First-principles data

| Compound | Symmetry | Case | Theory | Remark | Result |
|---|---|---|---|---|---|
| Li4AgCuAs2 | #160 | keeping the Li4AgCuSb2 lattice | GGA-PBE | - | ⟨d_NN⟩ 2.735 angstrom; ⟨d⟩ from the As site to its 14 NNs 3.004 angstrom |
| wurtzite indium(III) nitride | - | ε = +1.5% along [1-100], all other strain components zero | r²SCAN | - | ⟨d_NN⟩ 2.174 angstrom; smallest first-neighbour distance of nitrogen 2.174 angstrom; maximum distance from N to its first-shell neighbors 2.182 angstrom |
| alpha-silicon nitride | #159 | biaxially strained by -3% in the (0001) plane, cell otherwise fixed | GGA-PBEsol | - | ⟨d_NN⟩ 1.708 angstrom; smallest first-neighbour distance of silicon 1.700 angstrom; maximum distance from Si to its first-shell neighbors 1.730 angstrom |
| Fe2Co2PdNi3 | Pmm2 | +3% biaxial strain in the (001) plane, other dimensions held | GGA-PBEsol | - | ⟨d_NN⟩ 2.505 angstrom; smallest first-neighbour distance of palladium 2.580 angstrom; maximum distance from Pd to its first-shell neighbors 2.611 angstrom |
| Rh2Cu | #140 | biaxially strained by +1.5% in the (100) plane, cell otherwise fixed | GGA-PBE | - | ⟨d_NN⟩ 2.472 angstrom; smallest first-neighbour distance of copper 2.325 angstrom; maximum distance from Cu to its first-shell neighbors 2.596 angstrom |
| KGdCo2O6 | P4/mmm | on the lattice of KScCo2O6 | GGA-PBEsol | - | ⟨d_NN⟩ 1.973 angstrom; ⟨d⟩ from the Gd site to its 8 NNs 2.441 angstrom |
| Li4Na2HgPb | #123 | biaxially strained by +1.6% in the (001) plane, cell otherwise fixed | GGA-PBEsol | - | ⟨d_NN⟩ 3.018 angstrom; smallest first-neighbour distance of lead 3.007 angstrom; maximum distance from Pb to its first-shell neighbors 3.571 angstrom |
| trigonal platinum dibismuthide | #157 | biaxially strained by +2.4% in the (0001) plane, cell otherwise fixed | GGA-PBE | - | ⟨d_NN⟩ 2.822 angstrom; smallest first-neighbour distance of bismuth 2.771 angstrom; maximum distance from Bi to its first-shell neighbors 2.881 angstrom |
| gamma′-Cu3Al | - | biaxially strained by +1% in the (010) plane, cell otherwise fixed | GGA-PBE | - | ⟨d_NN⟩ 2.598 angstrom; smallest first-neighbour distance of aluminum 2.602 angstrom; maximum distance from Al to its first-shell neighbors 2.643 angstrom |
| hcp lanthanum | - | +1.2% strain applied along the [11-20] axis | GGA-PBEsol | doubtful: the k-mesh, or the interpolation on it, may be too coarse | ⟨d_NN⟩ 3.638 angstrom; smallest first-neighbour distance of lanthanum 3.638 angstrom; maximum distance from La to its first-shell neighbors 3.702 angstrom |
| VCl3 | R-3 | on the lattice of CrCl3 | rev-vdW-DF2 | - | ⟨d_NN⟩ 2.368 angstrom; ⟨d⟩ from the V site to its 6 NNs 2.369 angstrom |
| Ga3As2Sb | #119 | keeping the In3As2Sb lattice | GGA-PBEsol | - | ⟨d_NN⟩ 2.683 angstrom; ⟨d⟩ from the Ga site to its 4 NNs 2.702 angstrom |
| niobium dioxide | #141 | biaxially strained by -1.5% in the (110) plane, cell otherwise fixed | r²SCAN | - | ⟨d_NN⟩ 1.992 angstrom; smallest first-neighbour distance of niobium 1.992 angstrom; maximum distance from Nb to its first-shell neighbors 2.139 angstrom |
| CdSbSnBr | #59 | ε = +1.5% along [010], all other strain components zero | GGA-PBEsol | - | ⟨d_NN⟩ 3.036 angstrom; smallest first-neighbour distance of cadmium 2.949 angstrom; maximum distance from Cd to its first-shell neighbors 3.010 angstrom |
| ReMoS4 | - | nanosheet | GGA-PBEsol | - | ⟨d_NN⟩ 2.378 angstrom; geometric thickness (center to center of the outermost atoms) 3.295 angstrom; lattice parameter along the a axis 3.083 angstrom; unit cell dimension b 5.459 angstrom; ⟨d⟩ from the Re site to its 6 NNs 2.384 angstrom |
| MnSn | #198 | keeping the MnGe lattice | GGA-PBEsol | - | ⟨d_NN⟩ 2.440 angstrom; ⟨d⟩ from the Sn site to its 13 NNs 2.689 angstrom |